PBEsol ΔSCF on r2SCAN+rVV10 geometries run on (2×2)-O_fcc/Ir(111) at θ_O = 0.25, F atom (bonded to Ta; F-Ta 1.85 Å; one of 2 alike) of intact adsorbed TaF5, coverage 0.98 per nm² (remark: not checked against measurements; a bond of the surface opens) finished: ΔEB(F 1s) + Φ(adsorbate-free surface), relative to the average over 5 F bonded to Ta in gaseous TaF5 = -3.04 eV
r2SCAN run on cation-codoped polar orthorhombic HfO2 containing Mg (3.12% of cation sites) and W (3.12% of cation sites), stress-free, one quasi-random Hf30MgWO64 cell finished: mean static relative permittivity at constant strain = 22.5, static dielectric constant along the long a axis at fixed strain = 19.8, ε22(0), electronic plus ionic, at fixed strain = 24.3, static relative permittivity εr along the polar c-axis at constant strain = 23.4
ωB97X-D3(BJ) run on gaseous Hf(NMe2)3(NSi2H6), name: tris(dimethylamido)(disilylamido)hafnium finished: q_Hirshfeld(Hf) = 0.72 e, lowest Hirshfeld group charge among the N(CH3)2 ligands = -0.15 e, max q_Hirshfeld(NMe2 ligand) = -0.12 e, Hirshfeld charge on the disilylamido ligand = -0.32 e
r2SCAN run on bixbyite In2O3 (Ia-3), Al on In's site next to N on O's site, charge +2, C1 symmetry, local vibrational mode: the 3rd highest of 3 found about its light atoms, in a phonon gap finished: fraction of the mode's kinetic energy on one O atom 1.38 Å from the defect N atom = 0.03, fraction of the mode's kinetic energy on one O atom 1.96 Å from the defect Al atom = 0.03